| Crystal | Symmetry | System | Functional | Result |
|---|---|---|---|---|
| Li2P2S6 | C2/m | - | a fit to the RPA's screening (on r2SCAN's bands) | range-separation parameter 1.22 Å⁻¹ |
| KCuZnTe2 | Cccm | - | PBE | volume 28 Å^3/atom |
| CuNiCo3O8 | Cm, no. 8 | element: Li | the filling of voids (a learned potential's choice of filling) | lithium atoms accommodated per host formula unit 1 |
| Ca2MnTaO6 | P21/m | - | PBEsol+DMFT at 600 K, paramagnetic | largest equal-time local moment ⟨m_z²⟩^(1/2) from dynamical mean-field theory (DMFT) 3.99 μB; largest long-lived local moment along one axis in paramagnetic DMFT 3.9 μB; PM-phase electronic gap within DMFT 1.5 eV |
| Cu2GaAlS4 | I-4, no. 82 | - | HSE06 | theoretical energy gap 2.6 eV |
| LiCaBi | P4/nmm, no. 129 | - | r2SCAN+rVV10 | total magnetic moment per atom 0.0 μB/atom |
| NiTeO4 | P21/c, no. 14 | - | r2SCAN linear response | magnon band width W_mag (linear-response method) 34 meV; paramagnetic Curie temperature θ_p from linear-response theory -110 K; spin-wave velocity (linear response) 14.6 km s⁻¹ |
| alpha-germanium telluride | R3m, no. 160 | - | PBEsol | total magnetic moment per atom 0.0 μB/atom |
| Ba2SbBSe5 | P-1 | - | r2SCAN+rVV10 | enthalpy of formation -1.2 eV per atom |
| TaOCl3 | P42/mnm, no. 136 | - | r2SCAN+rVV10 | volume 23 Å^3/atom |
| WTeSe | Cm, no. 8 | - | HSE06 | theoretical energy gap 1.5 eV |
| Na5LuO4 | C2, no. 5 | - | r2SCAN | total magnetic moment per atom 0.0 μB/atom |